DFT results

Formula	Space group	Method	Result	measured
B2C2Sc	Pbam, No. 55	r²SCAN	crystallographic density Dx 3.26 g/cm^3; energy above the convex hull of competing phases 4 meV atom⁻¹; E_coh per atom 6.87 eV per atom; density of states at the Fermi energy 0.18 per eV per atom	density = 3.35 g/cm³ (from unit cell)
HfPtSe6Te	P3m1, No. 156	r²SCAN+rVV10	crystallographic density Dx 7.38 g/cm^3; energy above the convex hull of competing phases 22 meV atom⁻¹; E_coh per atom 4.15 eV per atom; density of states at the Fermi energy 0.05 per eV per atom	-
Ag2AlGe3Sn3	Pmma, No. 51	r²SCAN	crystallographic density Dx 6.11 g/cm^3; energy above the convex hull of competing phases 48 meV atom⁻¹; E_coh per atom 3.39 eV per atom; density of states at the Fermi energy 0.09 per eV per atom	-
AlFe16Si7Ti8	Fm-3m, No. 225	r²SCAN	crystallographic density Dx 6.87 g/cm^3; energy above the convex hull of competing phases 10 meV atom⁻¹; E_coh per atom 5.13 eV per atom; density of states at the Fermi energy 0.32 per eV per atom	-
Cu3GeO5	P-1, No. 2	r²SCAN	crystallographic density Dx 6.20 g/cm^3; energy above the convex hull of competing phases 41 meV atom⁻¹; E_coh per atom 4.39 eV per atom	-
Mn2WO5	Cc	r²SCAN+U	crystallographic density Dx 6.47 g/cm^3; energy above the convex hull of competing phases 46 meV atom⁻¹	-
ThTi6N2	P21212	r²SCAN	crystallographic density Dx 6.41 g/cm^3; energy above the convex hull of competing phases 23 meV atom⁻¹; E_coh per atom 5.80 eV per atom; density of states at the Fermi energy 0.55 per eV per atom	-
Fe21O40Ti9	P1, No. 1	r²SCAN+U	crystallographic density Dx 4.80 g/cm^3; energy above the convex hull of competing phases 13 meV atom⁻¹	-
Ca3CoO4	Pmmm, No. 47	r²SCAN	crystallographic density Dx 3.99 g/cm^3; energy above the convex hull of competing phases 45 meV atom⁻¹; E_coh per atom 5.46 eV per atom	-
AlCrGeSe5	R3m, No. 160	r²SCAN+rVV10	crystallographic density Dx 5.02 g/cm^3; energy above the convex hull of competing phases 81 meV atom⁻¹; E_coh per atom 3.75 eV per atom; density of states at the Fermi energy 0.16 per eV per atom	-
magnesium heptaboride	Imma, No. 74	r²SCAN	crystallographic density Dx 2.64 g/cm^3; energy above the convex hull of competing phases -30 meV atom⁻¹; E_coh per atom 5.79 eV per atom	density = 2.59 g/cm³ (MgAlB14 type, powder)
indium orthovanadate	I41/a, No. 88	PBEsol	crystallographic density Dx 5.83 g/cm^3; energy above the convex hull of competing phases 48 meV atom⁻¹	InVO4 (phase not stated): density = 4.61 g/cm³ (crystalline phase)
Ge3N4Y2	P2221, No. 17	r²SCAN	crystallographic density Dx 5.59 g/cm^3; energy above the convex hull of competing phases 171 meV atom⁻¹; E_coh per atom 5.10 eV per atom; density of states at the Fermi energy 0.09 per eV per atom	-
Au2ZrOSe4	P21/m	r²SCAN+rVV10	crystallographic density Dx 7.59 g/cm^3; energy above the convex hull of competing phases 111 meV atom⁻¹; E_coh per atom 4.36 eV per atom	-
CrGa2O5	P-1, No. 2	r²SCAN+U	crystallographic density Dx 5.26 g/cm^3; energy above the convex hull of competing phases 120 meV atom⁻¹	-
MgO5SbSc	Cc, No. 9	r²SCAN+rVV10	crystallographic density Dx 4.84 g/cm^3; energy above the convex hull of competing phases 50 meV atom⁻¹; E_coh per atom 5.58 eV per atom	-